Simulation summary

Crystal  Symmetry  Functional  Spectral width of the hyperbolic region [eV]  CIE 1976 a,b chroma  Color coordinate L*  Redness (a*)  b*  Smallest principal plasma frequency ħω_p [eV]
CaMg2Ag  Cmcm  DFT-r2SCAN  0.00  7  86  0.00  -7  4.09
B2Pt2Rb  #139  DFT-r2SCAN  0.79  30  73  -4  30  1.25
CaCd4Mg  #216  DFT-r2SCAN  0.00  1  93  -1  0.00  5.80
Fe3Sc2Si5  #128  DFT-r2SCAN  0.00  1  74  1  0.00  1.09
AlCaCu4  #65  DFT-r2SCAN  0.00  15  88  0.00  15  5.59
MgGa2  P63/mmc  DFT-r2SCAN  0.00  1  89  -1  1  4.43
GeSr3Tl2  #63  r2SCAN+rVV10  0.59  1  75  0.00  -1  0.83
Ba2Zn2Sb3  I4/mmm  r2SCAN+rVV10  0.69  4  69  0.00  -4  0.69
Au3Y  #59  DFT-r2SCAN  0.00  12  82  0.00  12  4.35
B2 LuPd  -  DFT-r2SCAN  0.00  30  80  11  28  7.13
Chevrel phase CdMo6Se8  -  DFT-r2SCAN  0.00  5  72  -2  5  1.30
LiAu2Zn  Fm-3m  DFT-r2SCAN  0.00  5  91  3  4  8.78
V2Pd  P4/nmm  DFT-r2SCAN  0.00  4  83  0.00  4  2.24
CaBeGe  P4/nmm  r2SCAN+rVV10  0.21  5  73  -3  -4  0.69
CdPtSi  #62  DFT-r2SCAN  0.00  26  85  4  26  5.85
CdLi2Mg  #225  DFT-r2SCAN  0.00  8  86  1  -8  7.42
Ag2Na2Sn  #166  DFT-r2SCAN  0.00  14  77  8  12  3.86
Ca3PtSr  #107  DFT-r2SCAN  0.00  11  84  -3  11  2.13
I3Sb4Sr4  #139  DFT-r2SCAN  1.97  30  73  2  30  0.04
BaSe6Th2  #71  r2SCAN+rVV10  1.73  9  60  9  3  0.66
HfTe3  #63  DFT-r2SCAN  0.79  3  73  -3  1  0.52
YPd2In  P63/mmc  DFT-r2SCAN  0.00  13  71  11  5  4.33
AgSr2Zn3  #44  DFT-r2SCAN  0.00  2  85  1  -2  3.99